Computed values

| formula | symmetry | functional | calculated energy band gap [eV] |
|---|---|---|---|
| FeGaAl | I4mm | r2SCAN+rVV10 | 0.23 |